crystal, symmetry, system, method, highest power factor over relaxation time (300 K) [×10¹⁰ W/(m K² s)], highest power factor over relaxation time (600 K) [×10¹⁰ W/(m K² s)], highest power factor over relaxation time (900 K) [×10¹⁰ W/(m K² s)]
Ba2CaB6O12, R-3c, electrons, HSE06 with spin–orbit coupling, 3.2, 8.7, 14